According to HSE06, Ga_In in c-In2O3 (charge +1, spin 1/2, on the In site with 6 O at a mean 2.18 Å, about C1 symmetry, nucleus: O with 1 Ga at 2.13 Å and 2 In at 2.23 to 2.34 Å, with the most spin) has a ¹⁷O A-tensor eigenvalue of smallest magnitude of 69.4 MHz, an intermediate-magnitude principal value of the ¹⁷O hyperfine tensor of 70.2 MHz, a principal component of A(¹⁷O) with the largest absolute value of -269 MHz and a core-polarisation term of the isotropic ¹⁷O HFCC of 98.3 MHz.